F occupying the oxygen site in amorphous 2:1:3 In-Ga-Zn oxide, O site, original bond lengths 1.89 Å (Zn), 2.05 Å (In), 2.12 Å (In), Fermi energy at the CBM, relative to ½F$_{2}$ and ½O$_{2}$ by HISS (remark: a learned potential made the glass; not checked against measurements; one site in one model; includes a lasting rearrangement of the glass) → defect formation energy E^f[X^q] for q = -1 0.19 eV
5-fold site on the GaF$_{3}$(01-12) surface, ligand transfer F* + SiCl2(CH3)2 → Cl* + SiFCl(CH3)2, which hands Cl to a top Ga atom (originally bonded to 5 F), A = 2.01 nm² per surface cell by r2SCAN+rVV10 (remark: not checked against measurements; the ligand ends on another atom) → reaction energy ΔE = E(separated products) − E(separated reactants) -0.68 eV, reaction energy of the product desorption step 0.98 eV
InGaZnO$_{4}$ in a low-density amorphous state at 5.24 g/cm³, In atom (bonded to 5 O at 2.05 to 2.20 Å), non-defective cell, melt-quench realization 4 by r2SCAN with semicore states (remark: such values missed their lab check, which had only other elements; a learned potential made the glass) → ¹¹⁵In NMR quadrupolar coupling parameter C_Q -166 MHz
hexagonal Ru (elemental ruthenium) [P6$_{3}$/mmc], iridium on a ruthenium site at a coherent twin boundary (CTB) on (10-11) by r2SCAN (remark: not checked against measurements) → segregation energy at the smaller site in the fault plane (negative = bound) 0.004 eV, E$_{seg}$ at the most stable site near the fault, negative for binding -0.005 eV
monoclinic HfO$_{2}$ (P21/c) with 6.25% of its metal sites occupied by Sn and 3.12% of its O sites empty, the vacancies being uncompensated, σ = 0, single SQS configuration, Hf$_{30}$Sn$_{2}$O$_{62}$ by HSE06 on r2SCAN+rVV10 geometries (remark: not checked against measurements) → computed bandgap (counting any defect levels) 4.02 eV
orthorhombic HfOsSi [Ima2], r2SCAN-relaxed structure, c < a < b by LAK → Sharvin conductance per unit area through the (111) plane 0.241 ×10¹⁵ S/m²
dissociative electron capture by gaseous ZrI$_{3}$ to give ZrI$_{2}$⁻ and atomic iodine by r2SCAN-D4//ωB97X-D3(BJ) (remark: not checked against measurements; includes a large, rough spin-orbit shift; a ground state's spin is unsure) → thermochemical onset at 0 K 2.23 eV
the first transition state in the aqueous cleavage of the Si-Ge bond of SiF3-GeH3 (a cluster model of SiGe) by HF2⁻, 3 further explicit waters, etchant at 1 mol/L, associative path; at this point: Si-F forms by B3LYP-D4/C-PCM → distance between the central Si and the leaving Ge 2.370 angstrom, absolute value of the imaginary frequency 56 1/cm, length of the forming Si–F bond 2.372 angstrom, entering group–reaction centre–leaving group angle 77 degrees
gaseous InH2(NEt2), name: (diethylamido)dihydridoindium by binary-encounter-Bethe (BEB) theory on Hartree-Fock orbitals with an ωB97M-V threshold (remark: not checked against measurements) → peak total electron-impact ionisation cross-section 17.9 Å², electron energy at the ionization cross section maximum 75 eV
W(110) (clean surface), reaction Hf(MeCp)2Me(OMe) → C14H19HfO* + H* (by C-H scission; Hf(MeCp)2Me(OMe) = methoxo(methyl)bis(methylcyclopentadienyl)hafnium) at a full inhibitor layer of aniline (bound by aniline → C6H6N* + ½ H2; 2.0 per nm²), slab cell with a surface area of 1.48 nm² by r2SCAN+rVV10 (remark: not checked against measurements) → E$_{TS}$ − E(separated reactants) -0.31 eV, energy barrier with respect to the adsorbed state 0.82 eV, inhibitor-induced shift in transition-state energy (inhibited minus uninhibited surface, each at its best site) 2.63 eV, reaction energy with the products still adsorbed, referenced to the separated reactants -1.18 eV
gas-phase reaction HfEt4 + H2S → HfEt3(SH) + C2H6 by PBE0-D3(BJ) (remark: not checked against measurements; the barrier from the reactants' complex may be much higher) → ΔH‡ (298 K), one step, relative to separated reactants -1.9 kJ/mol, activation entropy at 298 K and 1 bar for a single step, relative to separated reactants -169 J/(mol K)
α-cristobalite SiO$_{2}$(101) surface with 4.9 single silanol groups per nm², O atom (in Br2HHfO; bonded to H and Hf; donating an H bond to O) of the adsorbed product of the step O-HfBr3* + H2O → O-HfBr2(OH)* + HBr (earlier: HfBr4 binds at O-H and loses Br as HBr), adsorbate coverage of 0.61 per nm² by PBEsol ΔSCF on r2SCAN+rVV10 geometries (remark: not checked against measurements; the product may have lower forms) → E$_{B}$(O 1s) − E$_{B}$(O 1s of O bonded to 2 H in gas-phase H$_{2}$O) -2.95 eV
orthorhombic Ni$_{2}$SnP [Pnma], r2SCAN-optimized geometry with lattice parameters b < c < a by r2SCAN + Boltzmann transport with a constant mean free path (remark: not checked against measurements) → three-axis average of the transverse orbital MR at a field-mean free path product of 100 T nm 3.1 %, three-axis average of the transverse orbital MR at a field-mean free path product of 1000 T nm 46 %, longitudinal orbital MR (three-axis average, field × mean free path = 100 T nm) 1.5 %, longitudinal orbital MR (three-axis average, field × mean free path = 1000 T nm) 16 %
bare RuAl(110), C atom (bonded to 3 H and C) of intact adsorbed HNEtMe, coverage 1.00 per nm² by r2SCAN ΔSCF on r2SCAN+rVV10 geometries (remark: not checked against measurements) → core-level C 1s binding-energy shift (relative to C bonded to 3 H and C in gaseous HNEtMe, after adding the adsorbate-free surface's work function) -0.94 eV, initial-state part of the C 1s shift (relative to C bonded to 3 H and C in gaseous HNEtMe, after adding the adsorbate-free surface's work function) 1.66 eV, final-state (screening) part of the C 1s shift (relative to C bonded to 3 H and C in gaseous HNEtMe, after adding the adsorbate-free surface's work function) -2.60 eV
the gas-phase dissociative electron attachment e⁻ + C3F3 → CFCCF + F⁻, parent molecule: trifluoropropargyl radical by CCSD(T)//ωB97X-D3(BJ) (remark: not checked against measurements; a ground state's spin is unsure) → thermochemical onset at 0 K 1.22 eV
SiO$_{2}$-covered Si$_{3}$N$_{4}$, Si atom (bonded to 3 N at 1.83 to 1.91 Å; 0.0 Å from the defect's centre; 6.9 Å into the amorphous Si3N4 from the interface) at a Si dangling bond (backed by three N) (charge -1; 6.9 Å into the amorphous Si3N4 from the interface) in a stack by r2SCAN ΔSCF on HSE06 geometries (remark: atoms' shifts narrowly missed their lab check; one small model of the interface; the frozen core made Si's shifts 12% too large in test molecules) → Si 2p BE shift vs. the same atom without the defect -1.96 eV
reaction SiN(C(CH3)(NCH3))(CH3)* → Me-amd* + Si* on Ni/Si-terminated NiSi(111), Me-amd: N,N'-dimethylacetamidinate by optB88-vdW//rev-vdW-DF2 (remark: the same calculation in rev-vdW-DF2 missed its lab check; the surface itself rearranges) → reaction barrier measured from the adsorbed reactant 0.73 eV
amorphous In-Ga-Zn oxide (In:Ga:Zn = 1:2:1), O atom (bonded to 1 In, 1 Ga and 1 Zn; 2.72 Å from the defect) at interstitial H (charge -1; as H on metal; nearest metals Zn at 1.7 Å, In at 2.0 Å, In at 2.6 Å, Zn at 3.0 Å and Ga at 3.1 Å) by r2SCAN (remark: such values missed their lab check; a learned potential made the glass; usually not the lowest form at this charge) → ¹⁷O QCC (C_Q) 5.35 MHz, quadrupolar asymmetry 0.42
[Cr(H$_{2}$O)$_{6}$]^3+ + H$_{2}$PO$_{4}$^- <=> [Cr(H$_{2}$PO$_{4}$)(H$_{2}$O)$_{5}$]^2+ + H$_{2}$O (aqueous), ligand, in any protonation state: phosphate by ωB97M-V/SMD//B3LYP-D4 with no outer waters (remark: this method missed its lab check; the method's mean absolute error on like measurements is 8.1 log units) → lg K for complex formation at 25 °C 11.1, standard-state reaction Gibbs free energy (25 °C) -63.4 kJ/mol
gas-phase dissociative electron attachment e⁻ + WOCl4(SMe2) → WOCl4⁻ + Me2S by ωB97M-V//ωB97X-D3(BJ) (remark: not checked against measurements) → thermochemical onset at 0 K -3.11 eV
the aqueous conversion of [Sn(C2H3N3)(OH)(H2O)2]⁺ (distorted seesaw, singlet, ligand bound by 1 ring N, protonated at ring N) to [Sn(C2H3N3)(OH)(H2O)3]⁺ (square pyramidal, singlet, ligand bound by 1 ring N, protonated at ring N), balanced by liquid water; ligand, in any protonation state: 1,2,4-triazole by ωB97M-V/SMD//B3LYP-D4 with no outer waters (remark: not checked against measurements) → standard Gibbs energy change at 25 °C 11.9 kJ/mol
monoclinic HfO$_{2}$(-111) fluorinated to 18.3 F atoms/nm², surface Hf atom (bonded to 3 O and 4 F, and to I of the adsorbate; 1.9 Å below the adsorbate-free surface's top heavy atom) beside reacted HfI4 (split into HfI3 (on F) and I (on Hf)), adsorbate coverage of 0.76 per nm² by HSE06 ΔSCF on r2SCAN+rVV10 geometries (remark: its lab check passed, but had no case like this; the surface is metastable, as it has a lower form; other products may be lower; less sure, as electrons probably drifted into a level that the hole pulls down; less sure for a transition metal in a compound) → binding energy offset of the hafnium 4f7/2 photoemission peak from the substrate's own peak 0.49 eV
gas-phase dissociative ionization e⁻ + Pt(PMe3) → Pt + PMe3⁺ + 2 e⁻ by PBE0-D3(BJ)//ωB97X-D3(BJ) (remark: not checked against measurements; includes a large, rough spin-orbit shift; a ground state's spin is unsure) → thermochemical onset at 0 K 10.78 eV
hexagonal GaN (gallium mononitride) [P6$_{3}$mc], substitutional S on the N site at a pure-edge threading dislocation (b = a), Burgers vector 1/3⟨11-20⟩, line along [0001], glide plane (1-100), core structure: 5/7 ring, one defect per 10.4 Å of line by r2SCAN (remark: this method missed its lab check in Si) → E$_{b}$ to the dislocation (q = +1, E$_{b}$ > 0 attractive) 1.67 eV
single silicon solute atom on a substitutional site 2.1 Å below the (110) surface of molybdenum by BEEF-vdW on rescaled rev-vdW-DF2 geometries (remark: the same calculation in rev-vdW-DF2 missed its lab check on pure metals) → substitution energy E$_{sub}$ (Si on the Mo site, elemental solid reference states) -0.34 eV, ΔE$_{seg}$ (this site minus the equivalent site at 4.4 Å depth) 0.11 eV
cyclo[C(CHCH$_{2}$)CHCHCHCH]* → cyclo[C(CHCH)CHCHCHCH]* + H* on Ir(111) by optB88-vdW//rev-vdW-DF2 (remark: the same calculation in rev-vdW-DF2 missed its lab check) → reaction barrier measured from the adsorbed reactant 0.82 eV
bimolecular oxidative-addition reaction between CuI(g) and SiH$_{2}$Cl$_{2}$(g) producing CuH(SiHCl$_{2}$)I(g) by ωB97M-V on a saddle from the learned potential OrbMol-v2 (remark: not checked against measurements; DFT didn't confirm this saddle) → transition-state electronic energy relative to the separated reactants (triplet path) 278.2 kJ/mol
Mo(CO)6 adsorbate on a fluorinated m-ZrO2(-111) slab, 18.0 F atoms/nm², molecular adsorption, coverage 0.75 nm⁻² by r2SCAN+rVV10 (remark: not checked against measurements; the surface is metastable, as it has a lower form; a bond of the surface opens) → adsorption energy (negative if bound) -0.68 eV
Sb-substituted InGaZnO$_{4}$ (R3m, 11.1% of the Ga sublattice, 1.4×10²¹ cm⁻³), Ga and Zn on separate crystal planes, periodically arranged neutral dopants, cell fixed to the undoped r2SCAN one, spin-orbit interaction omitted by HSE06 on r2SCAN geometries (remark: not checked against measurements) → v$_{doped}$/v$_{undoped}$ (conduction band velocity, supercell folding corrected, at the filling level for one electron per dopant) 0.92, unfolded conduction-band spectral weight at the Fermi level expected for one electron per dopant 74 %, relative Sb weight in conduction-band states at the one-electron-per-dopant filling level 5.3 %, fraction of the conduction band on the replaced host atom prior to doping, at the filling level for one electron per dopant 1.8 %
(O$_{2}$)_i in amorphous In–Ga–Zn–O (In:Ga:Zn = 5:1:6), E$_{F}$ = E$_{CBM}$, with respect to O$_{2}$(g), site bordering a void, geometry at charge 0: spin-triplet O$_{2}$, both O atoms without metal bonds by HISS (remark: a learned potential made the glass; not checked against measurements, and a related check on crystals missed; without dispersion; one site in one model; includes a lasting rearrangement of the glass) → defect formation energy E^f[X^q] for q = -2 -0.74 eV
reaction CH2CHC(O)CHCC* + O* → CHCHC(O)CHCC* + OH* on the Rh(211) surface by r2SCAN+rVV10//rev-vdW-DF2 (remark: not checked against measurements; the slab's lower magnetic state isn't used) → surface reaction energy ΔE, each adsorbate in its own cell -0.07 eV
dysprosium-doped wurtzite AlN (33.3% of cation sites), no applied stress, one quasirandom Al$_{32}$Dy$_{16}$N$_{48}$ supercell, lowest-energy route found for polarity inversion of 48 f.u., path unconstrained by LDA (remark: not checked against measurements) → polarisation switching barrier 37.6 meV per formula unit